Task: estimate the PBEsol result for HfIr2Zn [P4/mmm].
Answer: θD from elastic constants 310.2 K

Q: What does LDA give for ordered InP₀.₇₅Sb₀.₂₅ [Amm2]?
A: The θD from elastic constants is 263.4 K.

Q: What does PBEsol give for BeMgGeTe4 [I-4]?
A: The θD from elastic constants is 198.5 K.

Task: estimate the PBEsol result for P₂SeY₃ [Immm].
Answer: θD from elastic constants 406.2 K

Task: estimate the PBEsol result for CoRuY₂Zn [Imm2].
Answer: θD from elastic constants 300.7 K

Q: What does r²SCAN give for Ti2S [P-3m1]?
A: The θD from elastic constants is 486.7 K.

Task: estimate the PBEsol result for In3AsO4 [P63].
Answer: θD from elastic constants 186.5 K

Q: What does PBEsol give for BiGa₂Ir₄Nb₄Sb [I-4]?
A: The θD from elastic constants is 306.0 K.

Q: What does HISS give for In₃Mg₂Ru [R-3m]?
A: The θD from elastic constants is 288.6 K.

Q: What does r²SCAN give for Rb3KI8 [Cm]?
A: The θD from elastic constants is 76.88 K.

Q: What does PBEsol give for TiSiC2 [P63mc]?
A: The θD from elastic constants is 678.9 K.

Q: What does HISS give for BaGeHIn [P3m1]?
A: The θD from elastic constants is 283.2 K.

Task: estimate the HSE06 result for La₂N₃OY₂ [Pm].
Answer: θD from elastic constants 491.0 K

Q: What does vdW-DF2 give for BaCdOPo [P6₃mc]?
A: The θD from elastic constants is 167.6 K.

Q: What does GFN1-xTB (tight binding) give for Al₄As₂PSb [I-4]?
A: The θD from elastic constants is 319.4 K.

Task: estimate the GFN1-xTB (tight binding) result for Cu2HgCl2Br2 [C2].
Answer: θD from elastic constants 134.5 K